First-principles data

Q: What does BEEF-vdW give for Si2S (P21/m, #11)?
A: The bulk modulus B is 30 GPa.